First-principles data

formula	space group	theory	N(E) within ~0.4 eV of E$_{F}$ [states/eV per atom]
MoPt$_{2}$Si$_{3}$	Pmc2$_{1}$, orthorhombic	DFT-r2SCAN	0.203